Calculated properties

| Crystal | Functional | Specific interfacial energy [J/m2] |
|---|---|---|
| BaSi6/AlN (000-1) | r2SCAN meta-GGA | 1.27 |